At the linear response in r²SCAN level, Zr₃Hf₄N₈ in C2/m, No. 12 shows an electron-phonon coupling λ of 0.54. According to PBEsol, ZB GaAs (temperature: 300) has a lattice thermal conductivity in its best direction at 300 K by the Boltzmann equation in PBEsol of 38.04 W/(m K), a mean lattice thermal conductivity with one isotope of each element at 300 K by the Boltzmann equation in PBEsol of 38.73 W/(m K), a share of the heat-carrying phonons' scattering that is by four-phonon collisions at 300 K by the Boltzmann equation in PBEsol of 12.0 %, a free path beyond which half of the heat is carried at 300 K by the Boltzmann equation in PBEsol of 246.4 nm, a lattice thermal conductivity along a at 300 K by the Boltzmann equation in PBEsol of 38.04 W/(m K) and a lattice thermal conductivity along b at 300 K by the Boltzmann equation in PBEsol of 38.04 W/(m K). Experimentally, it has a thermal conductivity of 0.46 W/(cm K) (300 K). At the r2SCAN level, AlZn₂O₂N in Pca2₁, No. 29 shows a calculated band gap of 2.10 eV. At the r2SCAN level, Hf3Al4C6 in R-3m shows a shear modulus of 151 GPa and a Young's modulus of 363 GPa.